{"formula": "BaTeS₂", "sg": "P4̄2₁m", "xc": "DFT (r2SCAN)", "remark": "doubtful: the cell and its end members may not have kept one structure", "energy of mixing from BaTe3 and BaS3 in the P-421m structure [meV/atom]": -49.66}
{"formula": "Ba₂TeS₅", "sg": "Cmm2", "xc": "DFT (r2SCAN)", "remark": "doubtful: the cell and its end members may not have kept one structure", "energy of mixing from BaTe3 and BaS3 in the P-421m structure [meV/atom]": -11.64}